Computed values

* adsorbate-free Ru (0001) facet, surface Ru atom (bonded to 9 Ru, and to O of the adsorbate; level with the adsorbate-free surface's top heavy atom; one of 5 alike) beside reacted MeSO3H (split into CH3O2S (on Ru) and OH (on Ru)), surface concentration Γ = 0.99 nm⁻²: RPBE ΔSCF on r2SCAN+rVV10 geometries (remark: its lab check passed, but had no case like this; other products may be lower) binding energy of the Ru 3d5/2 photoemission line (zero at the Fermi level, calibrated using one measured line) 279.80 eV, ΔBE(Ru 3d5/2) vs. the substrate peak -0.20 eV
* bare, unpassivated (110) RuAl, surface Ru atom (bonded to 6 Al and 4 Ru, and to N of the adsorbate; 0.2 Å above the adsorbate-free surface's top heavy atom; one of 2 alike) beside intact adsorbed SiMe2(NMe2)2, surface concentration Γ = 1.00 nm⁻²: RPBE ΔSCF on r2SCAN+rVV10 geometries (remark: its lab check passed, but had no case like this; its calibration, in a metal, may not carry over) binding energy of the Ru 3d5/2 photoemission line (zero at the Fermi level, calibrated using one measured line) 278.84 eV